When Y on the Sr site (Y$_{\mathrm{Sr}}$) in triclinic Ca$_4$Sr$_4$Ba$_5$ (P$\bar{1}$) (site fraction 1/8) is calculated with r2SCAN meta-GGA, the substitutional energy is 0.76 eV.

When orthorhombic ZnCd$_2$S$_3$ (Pmn2$_1$) is calculated with DD-r²SCANH, the calculated largest E$_g$ near the Fermi energy is 2.861 eV and the calculated electronic gap between occupied and empty levels is 2.861 eV.

When Ti on the Nb site (Ti$_{\mathrm{Nb}}$) in trigonal Mo$_2$W$_3$NbC$_3$ (P3m1) (site fraction 1/4) is calculated with r²SCAN+rVV10, the N(E) within ~0.4 eV of E$_F$ is 0.411 states/eV per atom.

We ran LDA+U on Ge substituting for Nb in Li3NbO4 (I-43m) (1 in 4) and found that its total spin moment m$_s$ of the cell is 1 μ_B and its highest spin moment of any atom is 0.215 μ_B.

When a (001) slab of monoclinic CoZr$_2$Si$_2$ (C2/m) (8.2 Å slab) is calculated with WC, the N(E) within ~0.2 eV of E$_F$ is 0.888 states/eV per atom.

We ran r²SCAN+rVV10 on Pt on the Pd site (Pt$_{\mathrm{Pd}}$) (4-fold site) in trigonal Pd$_2$Si (P31m) (site fraction 1/18) and found that its substitutional energy is -0.16 eV.

When a (10$\bar{1}$0) slab of hexagonal Rh$_2$Sr (P6$_3$/mmc) (14.0 Å slab) is calculated with GGA-PBEsol, the specific surface energy is 1.22 J m⁻².

We ran r2SCAN meta-GGA on tetragonal TlLi$_2$I$_3$ (P$\bar{4}$m2) (remark: doubtful) and found that its hole conductivity effective mass (directional harmonic mean) is 1.179 mₑ.